First-principles data

| compound | symmetry | system | functional | remark | result |
|---|---|---|---|---|---|
| diffusion of the Si self-interstitial along the (113) twin boundary in C54 TiSi2 | - | with a the shortest axis and c the longest | DFT-PBEsol | not checked against measurements; may depend on the cell's width | segregation energy relative to the same defect in bulk TiSi2 (negative = favourable) -1.86 eV |
| Σ17 (334)[1-10] symmetric tilt grain boundary in bcc W | - | - | r2SCAN + Landauer transport | this method missed its lab check; may not be converged | RA product 1.33 fΩ m²; average electron reflection coefficient 52.9 %; Landauer G/A 0.3970 ×10¹⁵ S/m² |
| 3R-molybdenum disulfide | - | Y_{Mo} defect | r2SCAN+rVV10 with HSE06 band edges | a charge may not be stable; this method missed its lab check | q_min (lowest stable charge state) -3 e |
| reaction Ti(N(CH3)2)2(C2H5)Cl* + H* → Ti(N(CH3)2)2Cl* + C2H6* on Al-terminated γ-TiAl(110) | - | - | harmonic transition-state theory on optB88-vdW//rev-vdW-DF2 | the same calculation in rev-vdW-DF2 missed its lab check on barriers | log10 of the site-normalized forward rate constant in s⁻¹ at unit coverages, 200 °C 2.0; log10 of the site-normalized forward rate constant in s⁻¹ at unit coverages, 300 °C 4.1; log10 of the site-normalized forward rate constant in s⁻¹ at unit coverages, 400 °C 5.6; log10 k_b (s⁻¹ per site, unit coverages) at 300 °C -1.6 |
| Al1 N2 Ti1 | I41/amd | Li interstitial migration, atomically ordered alloy | optB86b-vdW on r2SCAN geometries | not checked against measurements | diffusion barrier along [001] 0.86 eV; migration energy for three-dimensional diffusion 1.33 eV; solution energy at the highest saddle point, relative to bulk Li 5.13 eV |
| alpha-alumina | R-3c | F_{O} defect, charge 0, spin 1/2, about C2 symmetry, nucleus: Al with 5 O at 1.82 to 2.02 Å, with the most spin, mean of 2 alike | DD-PBE0 on HSE06 geometries | this charge is never the stable one | ²⁷Al quadrupolar coupling constant -5.48 MHz; atomic spin population (Voronoi partitioning) 0.218 electrons |
| beta-silicon carbide | - | B_{i} defect, defect charge +1, concentration 1e20 cm⁻³, carrier-phonon scattering not included | HSE06 (partly with r2SCAN force constants) + T-matrix and Boltzmann transport | the same calculation in r2SCAN missed its lab check on dopants that give free carriers; the defect's scattering is probably a little low; from a small supercell, whose images affect the defect strongly | average rate of phonon scattering by defects at 2 THz from bond-stiffness changes alone 0.076 ns⁻¹; average rate of phonon scattering by defects at 3 THz from bond-stiffness changes alone 0.44 ns⁻¹; average rate of phonon scattering by defects at 4 THz from bond-stiffness changes alone 1.7 ns⁻¹; average rate of phonon scattering by defects at 6 THz from bond-stiffness changes alone 19 ns⁻¹; average rate of phonon scattering by defects at 8 THz from bond-stiffness changes alone 100 ns⁻¹; average rate of phonon scattering by defects at 12 THz from bond-stiffness changes alone 94 ns⁻¹ |
| iron-doped HfO2 in the polar Pca2_1 phase, Fe on 12.5% of cation sites with compensating V_O on 3.12% of O sites | - | fully relaxed at zero stress, one Hf28Fe4O62 special quasirandom structure, uniform switching path that exchanges the polar and spacer layers | r2SCAN+rVV10 | an electronic state is unsure | average relative displacement of anions and cations on polarization reversal 0.500 Å; effective anion charge averaged over the switching path -1.93 e |
| amorphous ternary oxide containing gallium and zinc in a mole ratio of 2 to 1 | - | Ga atom (neighbours O at 1.80, 1.80 and 1.92 Å; nearest metal Ga at 2.80 Å; 1.65 Å from the defect) with the most spin in its sphere at an O vacancy holding one H (charge 0; as H on metal; the missing O was bonded to 2 Ga and 1 Zn; nearest metals Ga at 1.6 Å, Ga at 1.8 Å, Zn at 2.1 Å, Ga at 3.2 Å and Ga at 3.3 Å) | LAK on r2SCAN geometries | a learned potential made the glass; this form is never the stable one in HSE06 | s-orbital spin population in the atom's PAW sphere 0.056 electrons; p component of the local spin magnetization in the PAW sphere 0.093 electrons; l = 2 spin population in the atom's PAW augmentation sphere 0.014 electrons |
| rock-salt magnesium oxide | - | O_{i} defect, charge -1, spin 1/2, about D3d symmetry, nucleus: Mg with 6 O at 2.11 to 2.17 Å, 2.63 Å from the atom with the most spin, mean of 2 alike | PBEsol on HSE06 geometries | this charge is never the stable one; the isotropic part lacks core polarization | ²⁵Mg isotropic hyperfine coupling constant 0.23 MHz; dipolar hyperfine constant b(²⁵Mg) with A∥ = a + 2b -0.24 MHz |
| an isolated pair of neutral Cl and Rb atoms | - | lowest electronic state found, head-on collision, by centre-of-mass energy | scalar-relativistic Hartree-Fock | not checked against measurements | distance of closest approach at 1000 eV 0.535 Å; distance of closest approach at 3000 eV 0.3587 Å |
| elementary step B2* → 2B* on the Ir(111) surface | - | - | harmonic transition-state theory on RPBE//rev-vdW-DF2 | - | log10 of the forward rate coefficient in s⁻¹ at 200 °C 5.0; log10 of the forward rate coefficient in s⁻¹ at 300 °C 6.4; log10 of the forward rate coefficient in s⁻¹ at 400 °C 7.3; log10 k_b (s⁻¹ per site, unit coverages) at 300 °C 5.9 |